Computed values

ωB97M-V/SMD//B3LYP-D4 predicts that the first saddle point along the Al–N bond-breaking path for Al(OH)2(H2O)-NHAl(OH)2(H2O) (AlN cluster model) + HF + H3O⁺ in water (3 further explicit waters, etchant at 1 mol/L, its parts already together, a path on which the metal first binds the new group; at this point: Al-F forms) has a Wiberg bond index (WBI) for the Al-N bond to the departing group of 0.46, an IAO atomic charge at the Al centre of 1.49 e, an intrinsic atomic orbital (IAO) charge of the departing nitrogen of -1.04 e and a Wiberg bond order (WBO) of the forming aluminum–fluorine bond of 0.15.